scalar-relativistic MP2 gives the Ar + Cd system (two neutral atoms in free space) (vs. E_cm, classical scattering on the repulsive part of V(r), lowest state found) (remark: not checked against measurements) a momentum-transfer cross section (at 100 eV) of 4.24 Å², a momentum-transfer cross section (at 300 eV) of 2.52 Å² and a momentum-transfer cross section (at 1000 eV) of 1.34 Å². harmonic transition-state theory on rev-vdW-DF2 gives Cl loss from MoO2Cl2* to give MoO2Cl* and Cl* on the Si-terminated (10-11) facet of hexagonal-phase MoSi2 (remark: this method missed its lab check on barriers) a log10 of the forward rate constant in s⁻¹ (200 °C) of 10.4, a log10 of the forward rate constant in s⁻¹ (300 °C) of 10.7, a log10 of the forward rate constant in s⁻¹ (400 °C) of 11.0, a log10 of the backward rate constant in s⁻¹ (300 °C, per site at unit coverages) of 6.4 and a log10 of the reaction probability per collision from the gas (300 °C) of 0.0. r²SCAN gives an O atom (bonded to 3 Ga at 1.89 to 1.93 Å) in In-Ga-Zn oxide (amorphous, 1:4:1 metal atomic ratio) (defect-free, melt-quenched sample 1) (remark: such values missed their lab check; a learned potential made the glass) a quadrupole coupling C_Q of ¹⁷O of 6.56 MHz and a field-gradient asymmetry η of 0.11. PBEsol predicts that TiO2:Sc,H (rutile, 1 Sc_Ti + 1 H_i in 16 f.u.) (lowest-energy arrangement identified, zero stress, space group P1, ideal rutile cell setting with a ≤ b) (remark: not checked against measurements; the rutile cell can't hold a distortion that may lower it; functionals disagree on how polar it is; the cell is polar, so this may be a frozen ferroelectric's response; undoped rutile TiO2 comes out much too soft; includes local shifts around the defects) has an ionic polarization from formal charges of 7.8 μC/cm². r2SCAN ΔSCF on r2SCAN+rVV10 geometries predicts that a C atom (bonded to 2 O and C) of intact adsorbed acetic acid on bare Ge(100), with buckled dimers (p(2×2)) (coverage 0.78 per nm²) (remark: not checked against measurements; less sure, as electrons probably drifted into a level that the hole pulls down) has a core-level C 1s binding-energy shift (relative to C bonded to 2 O and C in gaseous AcOH) of -1.90 eV and a final-state (screening) part of the C 1s shift (relative to C bonded to 2 O and C in gaseous AcOH) of -3.88 eV. RPBE predicts that a 5-atom Sn cluster on Ru(0001), with a quarter layer of O in hcp hollows (2×2) (unreacted with the surface) (remark: the same calculation in r2SCAN+rVV10 missed its lab check) has an energy of the heaped or upright form less the flat-lying form of 1.50 eV. r2SCAN+rVV10 gives a free-standing (101) film of 10 cation layers cut from polar orthorhombic (Pca21) ZrO2 (polar axis c, bare, faces named by its polarization as cut) (remark: not checked against measurements; the film left that phase as it relaxed, and what it became depends on the search) a mean cation Bader charge in cation layer 1 (counted from the polarization's positive face) of 2.59 e, a mean cation Bader charge in cation layer 2 (counted from the polarization's positive face) of 2.67 e, a mean cation Bader charge in cation layer 3 (counted from the polarization's positive face) of 2.68 e, a mean cation Bader charge in cation layer 4 (counted from the polarization's positive face) of 2.68 e, a mean cation Bader charge in cation layer 5 (counted from the polarization's positive face) of 2.68 e and a mean cation Bader charge in cation layer 6 (counted from the polarization's positive face) of 2.68 e. r2SCAN-D4//ωB97X-D3(BJ) predicts that the removal of one hydrogen atom from an isolated PO2H molecule to leave PO2 (remark: not checked against measurements) has a bond dissociation energy at 0 K of 3.25 eV. a collision-limit estimate on ωB97M(2)//PBE0-D3(BJ) predicts that the gas-phase reaction CoCl2(py) → CoCl2 + pyridine (py: pyridine) (remark: not checked against measurements) has a log10 of an upper bound on the high-pressure rate constant in s⁻¹ (200 °C) of 3.6, a log10 of an upper bound on the high-pressure rate constant in s⁻¹ (300 °C) of 6.0 and a log10 of an upper bound on the high-pressure rate constant in s⁻¹ (400 °C) of 7.7. r2SCAN+rVV10 predicts that reconstructed bare β-Si3N4(0001) after substitution of Cl for N (1.3 N sites per nm², 3 Cl per site) (periodic surface cell, 1.50 nm² in area) (remark: a rebuilt layer, which a real surface needn't reach; from a provisional projection) has a mean Cl-Si ICOHP (added Cl bonded to 1 Si) of -8.01 eV and a mean Cl-Si bond order ICOBI (added Cl bonded to 1 Si) of 0.91. HSE06 on r2SCAN+rVV10 geometries predicts that Gd in place of Al at the 180° domain wall on (21-30) in wurtzite AlN (an IDB* with a kink every 2½ cells, whose step moves those kinks, charge 0, one defect per 82 Å² of wall) (remark: not checked against measurements) has a barrier for the wall to step through the defect (easier direction) of 0.787 eV, a barrier for the wall to step through the defect (harder direction) of 0.827 eV, a highest overall climb for the wall to pass the defect (easier direction) of 1.155 eV, a highest overall climb for the wall to pass the defect (harder direction) of 1.173 eV and a barrier for the same area of wall without the defect of 1.011 eV. r2SCAN+rVV10 predicts that (Sc, F) co-substituted perovskite SrTiO3 (1 Sc on Ti sites and 1 F on O sites per 4 formula units) (stress-free P1 structure, lowest-energy arrangement identified) (remark: not checked against measurements) has a largest displacement of O from its ideal site of 0.47 Å and a largest displacement of F from its ideal site of 0.43 Å. r2SCAN-D4//ωB97X-D3(BJ) predicts that gaseous MoF5(NHMe) (name: pentafluoro(methylamido)molybdenum) (remark: not checked against measurements) has a vertical ionization energy of 10.53 eV, a vertical electron affinity of 2.26 eV, an adiabatic electron affinity of 3.02 eV and an anion vertical detachment energy of 3.30 eV. r2SCAN+rVV10 gives titanium-doped ZrO2, antipolar orthorhombic phase (Pbca), dopant concentration 6.25% of cation sites (polar-phase (001) in-plane lattice, ε_∥ = +3%, this phase in its lowest-energy epitaxial orientation, single quasirandom Zr30Ti2O64 supercell) (remark: not checked against measurements) a shortest edge of the pseudocubic cell of 4.886 Å, a middle edge of the pseudocubic cell of 5.192 Å and a longest edge of the pseudocubic cell of 5.422 Å. harmonic transition-state theory on optB88-vdW//rev-vdW-DF2 gives the decomposition of surface-bound CHCHCHCHCCHC to surface-bound CCHCHCHCCHC and hydrogen adatom on Ni(111) (remark: the same calculation in rev-vdW-DF2 missed its lab check on barriers) a log10 of the forward rate constant in s⁻¹ (200 °C) of 8.6, a log10 of the forward rate constant in s⁻¹ (300 °C) of 9.5, a log10 of the forward rate constant in s⁻¹ (400 °C) of 10.1 and a log10 of the backward rate constant in s⁻¹ (300 °C, per site at unit coverages) of 8.0. PBEsol predicts that a 6-atom Ti cluster on the bare α-Al2O3(0001) surface (unreacted with the surface) (remark: the same calculation in r2SCAN+rVV10 missed its lab check; the flat form isn't level) has an energy of the heaped or upright form less the flat-lying form of -0.23 eV. HSE06 predicts that interstitial N (N_i) in zincite (zinc oxide) (charge +2, spin 1/2, about Cs symmetry, nucleus: Zn with 3 O at 1.89 to 1.96 Å and 1 N at 1.97 Å, 1.97 Å from the atom with the most spin) (remark: this charge is never the stable one; the isotropic part lacks core polarization) has a principal ⁶⁷Zn hyperfine value (smallest in size) of -12.2 MHz, a principal ⁶⁷Zn hyperfine value (middle in size) of -14.0 MHz and a principal ⁶⁷Zn hyperfine value (largest in size) of -14.5 MHz. r²SCAN predicts that a Ga atom (bonded to 4 O; 3.07 Å from the defect) at an O vacancy holding two H (charge +2; as one H on metal and a hydroxyl; the missing O was bonded to 3 Ga; nearest metals Ga at 1.8 Å, Ga at 1.9 Å, Ga at 2.2 Å, Ga at 3.4 Å and Ga at 3.7 Å) in amorphous Ga-Zn oxide (Ga:Zn = 5:1) (remark: such values missed their lab check; a learned potential made the glass) has a quadrupole coupling C_Q of ⁷¹Ga of -23.4 MHz and a field-gradient asymmetry η of 0.79. HSE06-D3(BJ)//r2SCAN+rVV10 with a ωB97M-V cluster correction predicts that the etch step (*Ge)SiCl3 → *GeCl + SiCl2(g) (SiCl2 leaving; once the site has reacted with 2 HCl) on Si0.5Ge0.5(100)(2×1) with two Cl per dimer (one on each atom) (Si–Cl = 2.03/2.03/2.04 Å and Si–Ge = 2.43 Å at the reacting Si before scission of its 2.03 and 2.43 Å bonds, 1.22 nm² supercell) (remark: r2SCAN+rVV10 missed its lab check on barriers; includes the strain of a crowded layer; one random arrangement of the alloy) has an activation barrier of 2.02 eV. r2SCAN ΔSCF gives interstitial F next to interstitial F in wurtzite GaN (space group P63mc) (charge -2, atom: N with 4 Ga at 1.87 to 2.05 Å, 2.5 Å from the defect) (remark: such values missed their lab check) a core-level N 1s binding-energy shift (relative to the perfect crystal) of -2.32 eV, an initial-state part of the N 1s shift (relative to the perfect crystal) of -2.40 eV and a final-state (screening) part of the N 1s shift (relative to the perfect crystal) of 0.08 eV. ωB97M-V/SMD//B3LYP-D4 gives the seventh transition state in the aqueous cleavage of the Si-N bond of Si(NH2)2(OH)-NHSiH3 (a cluster model of silicon nitride) by water (helped by H2PO4⁻) (3 further explicit waters, etchant at 1 mol/L, associative path; at this point: H transfer) a Si-N Wiberg bond order (bond to the leaving group) of 0.54, an intrinsic atomic orbital charge on the central Si of 1.76 e and an intrinsic atomic orbital charge on the leaving N of -1.08 e. transition-state theory on ωB97M-V//r2SCAN+rVV10 predicts that the reaction O-H* + Ru(EtCp)2 → O-Ru(EtCp)* + EtCpH (Ru(EtCp)2 = bis(ethylcyclopentadienyl)ruthenium) at a full inhibitor layer of methanesulfonic acid (bound by MeSO3H + OH* → CH3SO3* + H2O; 3.4 per nm²) on amorphous SiO2 surface bearing 4.1 OH groups per nm² (at a gas pressure of 10 Pa, in a 1.45 nm² simulation cell) (remark: not checked against measurements; a spectator ligand has slipped on or left its metal; one patch of a glass that a learned potential made; the slab has a lower form; with estimated vibrations) has a log10 of the net rate per site in s⁻¹, ignoring competing reactions (150 °C) of -43.5, a log10 of the net rate per site in s⁻¹, ignoring competing reactions (250 °C) of -35.8 and a log10 of the net rate per site in s⁻¹, ignoring competing reactions (350 °C) of -30.6. ωB97M-V//PBE0-D3(BJ) predicts that the gas-phase reaction Ir(hfac)(chd) → Ir(hfac) + chd (chd: 1,3-cyclohexadiene, hfac: hexafluoroacetylacetonato) (remark: not checked against measurements) has a bond dissociation enthalpy at 298 K of 409.1 kJ/mol, a Gibbs energy of reaction at 298 K and 1 bar of 351 kJ/mol, a Gibbs energy of reaction at 500 K and 1 bar of 308 kJ/mol and a Gibbs energy of reaction at 700 K and 1 bar of 267 kJ/mol. r2SCAN with half a core hole predicts that an O atom (neighbours Ga at 1.87 Å (which has 4 O), Zn at 1.92 Å (3 O), Zn at 1.95 Å (4 O), Zn at 2.14 Å (4 O)) in In-Ga-Zn oxide (amorphous, 1:3:6 metal atomic ratio) (melt-quench model no. 2, without defects, 1 eV smearing, energy calibration from the experimental ZnO peak position) (remark: such values missed their lab check; a learned potential made the glass) has an onset of the O K-edge absorption (where the cross-section reaches 0.25 Mb) of 532.78 eV, a centroid of the O K-edge absorption (over 528 to 548 eV) of 539.41 eV, a peak energy of the O K-edge absorption (1st of 3 peaks) of 534.9 eV, a peak energy of the O K-edge absorption (2nd of 3 peaks) of 540.0 eV and a peak energy of the O K-edge absorption (3rd of 3 peaks) of 545.8 eV.